- Ba3Y2O6 in I4/mmm, (101) surface, 4.3 Å film: vdW-DF3-opt1 (remark: doubtful: it includes the strain energy of another functional's geometry) surface energy γ 0.8 J/m²
- Sr4IrPd in C2/c, (001) surface, 12.8 Å film: GGA-PBEsol surface energy γ 0.5 J/m²
- monoclinic HgCd2SeTe2(0 1 0) surface in Cm, #8, 4.5 Å thick: r²SCAN surface energy γ 0.2 J/m²
- hexagonal Sc2MgN(10-10) surface in P63/mmc, #194, 8.3 Å thick: r²SCAN surface energy γ 1.5 J/m²
- orthorhombic MnV2Ti(0 1 0) surface in Immm, #71, 12.4 Å thick: r²SCAN surface energy γ 2.7 J/m²
- hexagonal GaCuZr(11-20) surface in P-6m2, #187, 6.2 Å thick: DFT-LDA (remark: doubtful: it includes the strain energy of another functional's geometry) surface energy γ 2.3 J/m²
- trigonal Sn2Sc6O(0001) surface in P-3m1, #164, 10.2 Å thick: HSE (remark: doubtful: it includes the strain energy of another functional's geometry) surface energy γ 1.2 J/m²
- Y2GeSb in Cmcm, (001) surface, 6.1 Å film: HSE (remark: doubtful: it includes the strain energy of another functional's geometry) surface energy γ 1.1 J/m²
- monoclinic Sc4GeO8(1 0 0) surface in C2/m, #12, 5.0 Å thick: GGA-PBEsol surface energy γ 1.1 J/m²
- CaLa4Au5 in P4/mmm, (110) surface, 10.4 Å film: r2SCAN+SOC (remark: doubtful: it includes the strain energy of another functional's geometry) surface energy γ 0.8 J/m²
- tetragonal ZnAgTi4(1 1 0) surface in P4/mmm, #123, 4.2 Å thick: r²SCAN surface energy γ 1.9 J/m²
- Hf4SiP in P4/mcc, (101) surface, 8.1 Å film: r²SCAN surface energy γ 2.2 J/m²